Computed values

Formula  Symmetry  Case  Functional  Remark  Result
TiGe3S4Se4  No. 156  1 GPa  rev-vdW-DF2  -  density of states within about 0.4 eV of the Fermi level 0.275 states/eV per atom
Sr2Cu2O5  No. 55  uniaxial strain ∥ [100]: +2.4%, transverse dimensions constant  r2SCAN+SOC  -  density of states within about 0.4 eV of the Fermi level 0.485 states/eV per atom
CuCd2Sn3O6  No. 99  -  rev-vdW-DF2  -  density of states within about 0.4 eV of the Fermi level 0.152 states/eV per atom
LaNi7O12  No. 204  -  r2SCAN  -  density of states within about 0.4 eV of the Fermi level 0.260 states/eV per atom; spin polarisation near the Fermi level 18.85 %; largest spin moment on one atom 0.968 μB
FeNi9Zn2  No. 123  -3% (001) biaxial strain  GAM  -  density of states within about 0.4 eV of the Fermi level 0.989 states/eV per atom; spin polarisation near the Fermi level -55.83 %; largest spin moment on one atom 2.972 μB
Mn3Pt5  P2/m  +1% biaxial strain in the (001) plane, other dimensions held  r2SCAN  -  density of states within about 0.4 eV of the Fermi level 0.517 states/eV per atom; largest spin moment on one atom 4.006 μB
FeCo2Ir2ZnGa2  No. 74  -  PBEsol  -  density of states within about 0.4 eV of the Fermi level 0.477 states/eV per atom; spin polarisation near the Fermi level -11.66 %; largest spin moment on one atom 2.869 μB; energy relative to the P4mm order 7.904 meV/atom
ZrPt2In  No. 131  -  r2SCAN  -  density of states within about 0.4 eV of the Fermi level 0.578 states/eV per atom
TiVPd10  No. 12  -  BEEF-vdW  -  density of states within about 0.4 eV of the Fermi level 0.919 states/eV per atom; spin polarisation near the Fermi level 22.62 %; largest spin moment on one atom 1.189 μB
Ta2TiNb12  I4/m  -2.25% uniaxial strain along [001]  r2SCAN  -  density of states within about 0.4 eV of the Fermi level 1.377 states/eV per atom; energy relative to the unstrained cell 4.287 meV/atom; uniaxial stress, positive in tension -3.433 GPa
Ba6ScPbO2  No. 139  -  WC  -  density of states within about 0.4 eV of the Fermi level 1.082 states/eV per atom
Ge3Sc2Se3Te3  No. 160  biaxially strained by +3.6% in the (0001) plane, cell otherwise fixed  LDA  -  density of states within about 0.4 eV of the Fermi level 0.287 states/eV per atom
Au2InSb  No. 2  -  optB88-vdW  -  density of states within about 0.4 eV of the Fermi level 0.408 states/eV per atom
NiTaF6  P4/mmm  P4/mmm order with 67% unlike pairs  PBEsol  -  density of states within about 0.4 eV of the Fermi level 0.521 states/eV per atom; spin polarisation near the Fermi level -45.46 %; largest spin moment on one atom 1.457 μB; energy relative to the Fm-3m order 118.6 meV/atom
Zr2WTiTe8  No. 12  -  rev-vdW-DF2  -  density of states within about 0.4 eV of the Fermi level 0.571 states/eV per atom
ZrTi2Si3  No. 139  keeping the ZrPd2Si3 lattice  PBEsol  -  density of states within about 0.4 eV of the Fermi level 0.695 states/eV per atom
MnPd5  No. 38  uniaxial strain ∥ [100]: +1.5%, transverse dimensions constant  PBEsol  -  density of states within about 0.4 eV of the Fermi level 1.298 states/eV per atom; largest spin moment on one atom 3.943 μB; energy relative to the unstrained cell 2.792 meV/atom; uniaxial stress, positive in tension 4.028 GPa
Pd5NiSi6  No. 12  -  r2SCAN  -  density of states within about 0.4 eV of the Fermi level 0.332 states/eV per atom
Co3Ni5Al4  P3m1  -  PBEsol  -  density of states within about 0.4 eV of the Fermi level 0.909 states/eV per atom; spin polarisation near the Fermi level -34.87 %; largest spin moment on one atom 1.475 μB
PuTl3  No. 221  -  LDA  -  density of states within about 0.4 eV of the Fermi level 1.740 states/eV per atom; largest spin moment on one atom 5.266 μB
Ta2WFe  No. 123  FM state  r2SCAN-L  -  density of states within about 0.4 eV of the Fermi level 0.686 states/eV per atom; spin polarisation near the Fermi level 22.83 %; largest spin moment on one atom 1.223 μB
FePd2Zn  I4/mmm  spins up-up-down-down  r2SCAN  -  density of states within about 0.4 eV of the Fermi level 0.536 states/eV per atom; largest spin moment on one atom 3.375 μB
Sc10Bi5Sb3Te2  No. 38  -  r2SCAN-L  -  density of states within about 0.4 eV of the Fermi level 0.360 states/eV per atom
PdPbS  No. 29  keeping the PdSnS lattice  PBEsol  -  density of states within about 0.4 eV of the Fermi level 0.246 states/eV per atom; shear modulus (Hill average) 40.02 GPa; Young's modulus (Hill average) 109.1 GPa; Poisson's ratio (Hill average) 0.363; longitudinal speed of sound in a polycrystal 4.296 km/s; transverse speed of sound in a polycrystal 1.994 km/s
Zn2SbNi3O8  No. 166  -  optPBE-vdW  not the ground state  density of states within about 0.4 eV of the Fermi level 0.228 states/eV per atom; spin polarisation near the Fermi level 88.82 %; largest spin moment on one atom 1.298 μB
Sc2NiC4  No. 72  -  PBEsol  -  density of states within about 0.4 eV of the Fermi level 0.262 states/eV per atom
ThRhAs  P4/nmm  -  r2SCAN  -  density of states within about 0.4 eV of the Fermi level 0.973 states/eV per atom; energy relative to the F-43m order 759.3 meV/atom
Ge7Si6C  R3m  -  GFN1-xTB (tight binding)  -  density of states within about 0.4 eV of the Fermi level 0.098 states/eV per atom
CoPt2Pd5  No. 139  FM state  LDA  -  density of states within about 0.4 eV of the Fermi level 1.511 states/eV per atom; spin polarisation near the Fermi level -30.81 %; largest spin moment on one atom 2.088 μB
Ni3ZnAg2Cu9  No. 8  -  PBEsol  -  density of states within about 0.4 eV of the Fermi level 0.536 states/eV per atom
La8IrRuZn6  No. 65  3 GPa  r2SCAN  -  density of states within about 0.4 eV of the Fermi level 0.693 states/eV per atom
Sb3AsS3  R-3m  -1.5% biaxial strain in the (0001) plane  r2SCAN+D3(BJ)  -  density of states within about 0.4 eV of the Fermi level 0.118 states/eV per atom; energy relative to the unstrained cell 3.675 meV/atom; mean in-plane stress, positive in tension -1.531 GPa